First-principles data

Calculations on CaCu$_2$SiS$_4$ [I-42m, no. 121] with r²SCANh yield a calculated direct gap E$_g$,dir of 3.071 eV.
Calculations on Pb$_7$CdTe$_8$ [Pmmm, no. 47] with DFT-PBEsol yield a Debye temperature from elastic wave velocities of 176.9 K.
Calculations on TiVGe$_2$Si$_2$ [C2, no. 5] with HSEsol yield a DOS near E$_F$ (about ±0.2 eV) of 0.246 states/eV per atom.
Calculations on Co$_2$NiSn$_4$ [R-3m, no. 166] with DFT-HSE06 yield a formation energy from the elements of 0.09 eV/atom.